Computed values

* Ir(111), with a quarter layer of O in fcc hollows (2×2), surface Ir atom (bonded to 9 Ir, and to Xe of the adsorbate; 1.2 Å below the adsorbate-free surface's top heavy atom) beside reacted XeF2 (split into Xe (on Ir) and 2 × F (on Ir)), coverage 0.98 per nm²: r²SCAN+rVV10 (remark: other products may be lower) minimum Ir–Ir bond length 2.70 Å, max. Ir-Ir bond distance 2.72 Å, Ir–Xe(ads) bond length 3.05 Å